{"formula": "CdAl2Te4", "sg": "I-4", "case": "at 4 GPa", "xc": "DFT (PBEsol)", "cell parameter a [Å]": 5.899, "c [Å]": 11.50, "ρ_calc [g/cc]": 5.617, "mean nearest-neighbor separation [Å]": 2.611, "mean distance d_avg of the 3 nearest atoms from the Te site [Å]": 2.645, "experiment": "CdAl2Te4 (defect chalcopyrite, I-4) at ambient pressure: a = 6.011, c = 12.21 Å (298 K, structure uncertain), density = 5.1 g/cm³ (structure assignment uncertain)"}